Calculated properties

[PBEsol] SrNiSi2, (11-20) film, about 10 Å thick (on the ordered crystal's own axes), with Pt for the outermost Ni: E_vac − EF = 3.50 eV
[OFR2] Hf4MoGe3 (I4/mcm), (101) surface, 11.7 Å film: E_vac − EF = 3.77 eV
[PBEsol] SrPd4Bi2 (P42/mnm), (001) surface, 10.9 Å film: E_vac − EF = 3.94 eV
[optPBE-vdW] hexagonal Cu3MgZn2(10-10) surface (P6_3/mmc), 3.6 Å thick film (remark: doubtful): E_vac − EF = 4.22 eV
[r2SCAN] monoclinic ordered La2Br2.5Cl0.5(010) surface (C2/m), 6.0 Å thick film: E_vac − EF = 2.73 eV
[PBEsol] monoclinic Co2Ga3La3(010) surface (C2/m), 10.9 Å thick film: E_vac − EF = 3.42 eV
[r2SCAN+SOC] orthorhombic AuLa2(001) surface (Pnma), 14.1 Å thick film: E_vac − EF = 2.54 eV
[HSE06] FeScZr2, (001)-oriented film, about 8 Å thick, orientation given in the ordered crystal's axes, with ruthenium in place of the outermost iron: E_vac − EF = 3.61 eV
[r2SCAN+SOC] tetragonal BaGe2Mg2(100) surface (I4/mmm), 4.6 Å thick film: E_vac − EF = 2.63 eV
[vdW-DF2] IrNi5Zn4 (P4/mmm), (101) surface, 10.4 Å film: E_vac − EF = 4.73 eV
[r2SCAN] ScPd4Ga2Al (R-3m), (10-10) surface, 3.8 Å film: E_vac − EF = 3.93 eV
[PBEsol] Ag2AlMn2S6, (010)-oriented film, thickness t ≈ 10 Å (ordered-cell indices): E_vac − EF = 5.40 eV
[PBEsol] hexagonal Ag3Au2La3(10-10) surface (P-62m), 12.9 Å thick film: E_vac − EF = 3.10 eV
[PBEsol] AuAl2 (gold dialuminide), (311)-oriented film, t ≈ 13 Å, outermost Al atoms replaced with Sn: E_vac − EF = 4.65 eV
[HSE06] V2GaC (P63/mmc), (10-10) surface, 10.0 Å film: E_vac − EF = 3.79 eV
[r2SCAN] hexagonal MgNiSc(10-10) surface (P-62m), 12.1 Å thick film: E_vac − EF = 3.40 eV
[HSE06] MoNi2Si3 (R3m), (11-20) surface, 5.6 Å film: E_vac − EF = 4.48 eV
[rVV10] PbSnSe2 (R3m), sheet, 3 layers (remark: doubtful): E_vac − EF = 5.63 eV
[r2SCAN+rVV10+SOC] tetragonal MoTa8(110) surface (I4/mmm), 13.9 Å thick film: E_vac − EF = 4.93 eV
[PBEsol] orthorhombic MoSiTa(001) surface (Pnma), 8.0 Å thick film: E_vac − EF = 4.63 eV
[HISS] hexagonal AsPt(10-10) surface (P6_3/mmc), 6.7 Å thick film: E_vac − EF = 5.22 eV
[PBEsol] orthorhombic Ru2V3W(010) surface (Cmmm), 6.4 Å thick film: E_vac − EF = 4.88 eV
[r2SCAN] orthorhombic AsCoSc2(010) surface (Amm2), 10.7 Å thick film: E_vac − EF = 3.92 eV
[r2SCAN] La5CS4 (I4/m), (110) surface, 19.3 Å film: E_vac − EF = 2.28 eV